Calculations on ordered Si₀.₅Sn₀.₅ (space group P3̄m1) with PET-OMAD-S (machine-learned potential) yield a V/N of 26 Å^3/atom.

With MACE-MPA-0+D3(BJ) (machine-learned potential), we obtain for the bismuth gallium nitride BiGa₂N₃ (space group P3m1) an E_form of -0.1 eV per atom.